DFT results

Within r2SCAN+U, MgNiO₇P₂ [P1̄] is found to have an average self-force constant of Mg of 156 N/m, an average self-force constant of Ni of 189 N/m, an average self-force constant of P of 1029 N/m and an average self-force constant of O of 378 N/m.

MnRhTeO6 [P-31c] was studied in r2SCAN+U, where its average self-force constant of Mn equals 119 N/m, its average self-force constant of Rh equals 565 N/m, its average self-force constant of Te equals 558 N/m and its average self-force constant of O equals 214 N/m.